Ti substituting for Al at the metastable form of the Σ5 (310)[001] symmetric tilt grain boundary in θ-CuAl2, substituting for Al 1.3 Å from the boundary plane, one solute atom per 0.91 nm² by r2SCAN (remark: not checked against measurements) → E_seg vs. substitutional solute in bulk CuAl₂ (E_seg < 0: segregation favored) -0.10 eV